[PET-MAD-S 1.6 (machine-learned potential)] Ag2Ga2Se3Po (space group C2), neutral Se vacancy (site 1 of 2), 32-atom cell, from the pure elements: energy of formation = 2.10 eV
[GGA-PBEsol] MoW3Pt4 (space group Fmm2): V/N = 15.0 Å3/atom